DFT results

Task: estimate the PET-MAD-S 1.6+D3(BJ) (machine-learned potential) result for La2YF3Br6 [C2/m, #12] (remark: doubtful: it relaxed to a cell whose proportions differ from the given one's by over 8%).
Answer: K0 21 GPa

Q: What does DFT (PBEsol) give for NaIrSe2 [R-3m, #166]?
A: The K0 is 60 GPa.

Q: What does PET-MAD-S 1.6+D3(BJ) (machine-learned potential) give for MgZn2CdSTe3 [Pm, #6]?
A: The K0 is 48 GPa.

Q: What does rigid-ion Morse (force field) give for SrZn2O3 [Immm]?
A: The K0 is 125 GPa.

In the lab, ZnSiO3 (high-pressure P21/c clinopyroxene) shows a bulk modulus of 68 GPa (K0 of high-pressure phase).
Q: What does MACE-MPA-0+D3(BJ) (machine-learned potential) give for ZnSiO3 [Amm2, #38]?
A: The K0 is 104 GPa.

Q: What does PET-OMAD-S (machine-learned potential) give for Li6SbAs [P-6m2, #187] (superlattice with 1/1 periodicity)?
A: The K0 is 31 GPa.

Task: estimate the MACE-MPA-0+D3(BJ) (machine-learned potential) result for AlInB2PAs3 [Cm, #8].
Answer: K0 79 GPa

Q: What does MACE-MPA-0 (machine-learned potential) give for HgBe2ZnS2Se2 [Cmm2, #35]?
A: The K0 is 67 GPa.

Task: estimate the DFT (PBEsol) result for RuAl5 [P2/m].
Answer: K0 123 GPa

Measurements on Si (Si-III (bc8), Ia-3) find a bulk modulus of 117 GPa (pressure derivative fixed at 5, compression).
Task: estimate the DFT (PBEsol) result for Si-III (at 8 GPa).
Answer: K0 124 GPa

Q: What does SevenNet-0 (machine-learned potential) give for YNbO4 [P21/c]?
A: The K0 is 165 GPa.

Task: estimate the DFT (PBEsol) result for NbMo2Pt [P4/mmm, #123].
Answer: K0 260 GPa

Q: What does DFT (PBEsol) give for Fe2Pd3Ni [C2/m, #12]?
A: The K0 is 198 GPa.

Task: estimate the DFT (PBEsol) result for BaSrSb2O4Cl2 [Amm2].
Answer: K0 50 GPa

Task: estimate the HSE06 hybrid DFT result for NbCuIn2 [P4/mmm, #123].
Answer: K0 120 GPa

Task: estimate the DFT (PBEsol) result for Al2BiSbO8 [Cmmm, #65].
Answer: K0 199 GPa

Q: What does rev-vdW-DF2 give for Hf3TeSe5 [P31m, #157]?
A: The K0 is 33 GPa.

Task: estimate the DFT (PBEsol) result for SrAg2Zn2 [I4/mmm].
Answer: K0 59 GPa

Q: What does SevenNet-l3i5 (machine-learned potential) give for MgZnSe2 [R3m, #160]?
A: The K0 is 47 GPa.

Task: estimate the PET-MAD-S 1.6+D3(BJ) (machine-learned potential) result for PCl3 [P63, #173].
Answer: K0 7 GPa

Task: estimate the MACE-MPA-0 (machine-learned potential) result for KBa2PO [P4/mmm, #123].
Answer: K0 44 GPa

Task: estimate the MACE-MPA-0 (machine-learned potential) result for K2TiWN4 [I-4, #82].
Answer: K0 46 GPa

Task: estimate the PET-OMat-S (machine-learned potential) result for Pt4I5Br3 [P1, #1].
Answer: K0 3 GPa

Q: What does PET-OMat-S (machine-learned potential) give for WPdNi [Cmcm, #63]?
A: The K0 is 237 GPa.

Task: estimate the PET-MAD-S 1.6 (machine-learned potential) result for Sn3ZnSeTe3 [Amm2, #38].
Answer: K0 28 GPa

Q: What does DFT (PBEsol) give for VMoIrAu [Pmmm, #47]?
A: The K0 is 275 GPa.

Q: What does PET-OMAD-S (machine-learned potential) give for KLiCdSe2 [I-4m2, #119]?
A: The K0 is 24 GPa.

Task: estimate the r2SCAN meta-GGA result for CdIn2GeSb2As2 [Fmm2, #42].
Answer: K0 51 GPa

Q: What does DFT (PBEsol) give for Ge5SiN8 [F-43m, #216]?
A: The K0 is 248 GPa.

Q: What does HSE06 hybrid DFT give for Ga3AlNP3 [Pmm2, #25]?
A: The K0 is 104 GPa.

Task: estimate the DFT (PBEsol) result for Ti2MoAl [Ama2, #40].
Answer: K0 151 GPa

Task: estimate the MACE-MPA-0 (machine-learned potential) result for MgRhNiIn [F-43m, #216].
Answer: K0 118 GPa